We ran r²SCAN on HSE06 geometries on the Mo_Al defect in aluminum nitride (AlN) (charge +2, spin 1/2, about Cs symmetry, nucleus: Al with 4 N at 1.87 to 1.96 Å, 3.2 Å from the atom with the most spin, mean of 2 alike) (remark: the isotropic part lacks core polarization) and found that its isotropic hyperfine parameter a for ²⁷Al is 16.8 MHz and its b(²⁷Al) = (A∥ − A_iso)/2 is 2.04 MHz.
We ran DD-PBE0 on HSE06 geometries on N on O's site next to Zn on Al's site in alpha-Al2O3 in R-3c (charge 0, spin 1, about C1 symmetry, nucleus: Al with 5 O at 1.84 to 1.97 Å and 1 N at 1.90 Å, 1.9 Å from the atom with the most spin) (remark: the isotropic part lacks core polarization) and found that its isotropic hyperfine parameter a for ²⁷Al is -21.8 MHz and its b(²⁷Al) = (A∥ − A_iso)/2 is 1.18 MHz.